{"compound": "Ag2Au2Zn", "space_group": "Cmc2_1", "method": "DFT-r2SCAN", "reflectivity at 450 nm [%]": 71, "reflectivity at 550 nm [%]": 75, "reflectivity at 633 nm [%]": 83, "reflectivity at 650 nm [%]": 83}
{"compound": "RhIrZn4Ge2", "space_group": "P-6m2", "method": "DFT-r2SCAN", "reflectivity at 450 nm [%]": 53, "reflectivity at 550 nm [%]": 47, "reflectivity at 633 nm [%]": 45, "reflectivity at 650 nm [%]": 45}
{"compound": "La2Zn4Al3Ge", "space_group": "P-4m2", "method": "DFT-r2SCAN", "reflectivity at 450 nm [%]": 59, "reflectivity at 550 nm [%]": 60, "reflectivity at 633 nm [%]": 61, "reflectivity at 650 nm [%]": 60}
{"compound": "CaLa2BiN", "space_group": "P4/mmm", "method": "r2SCAN+rVV10", "reflectivity at 450 nm [%]": 30, "reflectivity at 550 nm [%]": 17, "reflectivity at 633 nm [%]": 16, "reflectivity at 650 nm [%]": 22}
{"compound": "Ba4Pt3", "space_group": "I-43d", "method": "DFT-r2SCAN", "reflectivity at 450 nm [%]": 31, "reflectivity at 550 nm [%]": 34, "reflectivity at 633 nm [%]": 26, "reflectivity at 650 nm [%]": 34}
{"compound": "Y4PtSe3", "space_group": "I4/mmm", "method": "DFT-r2SCAN", "reflectivity at 450 nm [%]": 27, "reflectivity at 550 nm [%]": 28, "reflectivity at 633 nm [%]": 33, "reflectivity at 650 nm [%]": 34}
{"compound": "SrPd3S4", "space_group": "Pm-3n", "method": "DFT-r2SCAN", "reflectivity at 450 nm [%]": 42, "reflectivity at 550 nm [%]": 40, "reflectivity at 633 nm [%]": 44, "reflectivity at 650 nm [%]": 46}
{"compound": "PdCu4Zn15", "space_group": "P4/mmm", "method": "DFT-r2SCAN", "reflectivity at 450 nm [%]": 71, "reflectivity at 550 nm [%]": 74, "reflectivity at 633 nm [%]": 76, "reflectivity at 650 nm [%]": 76}